First-principles data

crystal & symmetry & system & functional & remark & isotropic ¹⁷O hyperfine coupling a [MHz] & axial ¹⁷O hyperfine coupling b (A∥ = a + 2b) [MHz] & quadrupole coupling eQVzz/h of ¹⁷O [MHz] & net spin on the atom (in its Voronoi cell) [electrons] \\
\hline
HfO2 & Pca21 & In on Hf's site, charge 0, spin 1/2, about C1 symmetry, nucleus: O with 1 In at 2.07 Å and 2 Hf at 2.08 to 2.14 Å, 2.91 Å from the atom with the most spin & DD-PBE0 on HSE06 geometries & a lower, rearranged state exists; the electron may be partly the host's own & -3.93 & -5.15 & -3.31 & 0.028 \\